Simulation summary

According to r2SCAN+rVV10, Tl2SiTe3 (Pnma) has a mean atomic volume of 33 Å3/atom.

At the Boltzmann equation in PET-MAD, on a structure that the potential relaxed and DFT didn't level, CuBe2BS4 (I-42m) (temperature: 300) shows a mean LTC at room temperature (phonon Boltzmann equation, machine-learned force field) of 18.30 W m-1 K-1, a largest principal value of the lattice thermal conductivity tensor at room temperature (machine learning interatomic potential, phonon BTE) of 18.41 W m-1 K-1, a lowest principal lattice thermal conductivity (LTC) at room temperature from a phonon BTE calculation with a machine learning potential (MLP) of 18.24 W m-1 K-1, a MLIP-based Boltzmann-transport lattice thermal conductivity anisotropy (highest/lowest direction) at room temperature of 1.01, a mean phonon thermal conductivity κph at room temperature for isotopically pure material (Boltzmann transport, machine-learned force field) of 18.68 W m-1 K-1 and an avg. phonon linewidth/frequency (300 K, BTE, ML potential) of 0.89 %.

At the r2SCAN level, zircon-type tantalum borate (temperature: 300) shows a lattice thermal conductivity κL in the c direction at room temperature from the phonon BTE with the r2SCAN functional of 52.07 W m-1 K-1 and a ratio of lattice thermal conductivity to coefficient of linear thermal expansion at room temperature (r2SCAN) of 15.06 MW/m.

At the r2SCAN+rVV10 level, Zn₃InPS₃ (R3m, #160) shows a modulus of rigidity of 34 GPa and a modulus of elasticity of 87 GPa.

According to r2SCAN, RbLi₂I₂Br (Imm2, #44) has a modulus of rigidity of 5 GPa and a modulus of elasticity of 14 GPa.

At the HSE06 level, LiTaOsSi (F-43m) shows a computed direct band gap of 2.33 eV, a ρ_calc of 12.33 g/cm3 and a signed distance to the hull of all other phases (positive above) of -52 meV per atom.

At the r2SCAN level, Be₂Ge (Fm3̄m, #225) shows a B0 of 97 GPa.

According to r2SCAN, Ir₂B₃ (P6₃/mmc, #194) has a heat of formation of -0.2 eV atom⁻¹.

At the r2SCAN+U level, BaMnFeF₇ (P2₁/c, #14) shows a thermal-conductivity-weighted median phonon mean free path Λ50 at room temperature (Boltzmann transport, r2SCAN with Hubbard U) of 6.6 nm and a Γ_4ph/Γ_total of heat-carrying phonons at room temperature (r2SCAN+U, BTE) of 14.4 %.

According to HSE06, Pb4La2O7 (P-1) has a computed direct band gap of 3.48 eV, a computed E_gap with SO coupling of 3.33 eV, a ρ_calc of 7.39 g/cm3 and a signed distance to the hull of all other phases (positive above) of -31 meV per atom.

At the r2SCAN+DMFT at 600 K with a fixed double counting, paramagnetic, with an assumed rate for phonons level, Fe9Sn (P4/m) (double counting: fixed, bands: r2scan, kelvin: 600) shows an electrical resistivity at 600 K from dynamical mean-field theory of 119 μΩ cm and a thermoelectric power calculated within DMFT at 600 K of 1 μV K⁻¹.

At the r2SCAN level, HgBe5I12 (C2) shows a magnetization M of 0.0 Bohr magnetons per atom.